Calculated properties

Calculations on dicobalt hexacarbonyl tert-butylacetylene adsorbed on hydroxylated monoclinic HfO2(-111), with 2.3 terminal OH, 2.3 bridging OH and 2.3 H2O per nm² (0.76 intact molecules per nm²) with r2SCAN+rVV10 yield a shortest O(adsorbate)-Hf(surface) bond length of 2.61 Å, a largest change in Co–C bond distance upon adsorption of -0.023 Å and a largest change in C–O bond distance upon adsorption of 0.013 Å.

With RPA@PBEsol//r2SCAN+rVV10, we obtain for the reaction O(surface) + H2S(g) → S(surface) + H2O(g) on initially bare α-Al2O3(0001), after replacing 7.3 O per nm² by S (A = 1.37 nm² per surface cell) (remark: not checked against measurements; a rebuilt layer, which a real surface needn't reach) a coverage-averaged reaction energy, 0 → this coverage of 0.74 eV.

With r²SCAN, we obtain for the Be-S pair (BeGa–SN) in hexagonal GaN (charge 0, Cs symmetry, local vibrational mode: the 5th highest of 5, mostly of atoms other than the defect's Be, in a phonon gap) a fractional contribution to the kinetic energy of the mode from one sulfur atom located 2.14 Å from the defect beryllium of 0.45, a modal KE fraction (nearby Ga, maximum of 3 values) of 0.10, a mode kinetic energy fraction on the 2nd-largest contributor of 3 nearby Ga atoms of 0.09 and a fractional contribution of a nearby gallium atom to the kinetic energy of the mode (3rd highest of 3 such contributions) of 0.09.

With r2SCAN+rVV10//rev-vdW-DF2, we obtain for the dissociation of adsorbed CC(O)O to adsorbed CO2 and C on the Ru(10-15) surface with atomic oxygen preadsorbed at a coverage of 14.8 nm⁻² (lateral cell area: 1.35 nm²) (remark: the same calculation in rev-vdW-DF2 missed its lab check on clean surfaces' barriers; the layer rearranges into a higher form than its reference, and a lower one may exist; the search may have missed a lower arrangement of the layer) an energy barrier for the surface reaction from the adsorbed initial state of 0.59 eV.